formula  system  functional  remark  ¹⁷O C_Q [MHz]  η (EFG)
low-density non-crystalline InGaZnO4 (mass density 4.75 g/cm³)  O atom (bonded to 2 In and 1 Ga; 3.34 Å from the defect) at interstitial H (charge +1; as a hydroxyl; nearest metals Ga at 2.4 Å, In at 2.6 Å, Zn at 2.8 Å, Ga at 3.2 Å and Zn at 3.3 Å)  r2SCAN  such values missed their lab check; a learned potential made the glass  5.93  0.31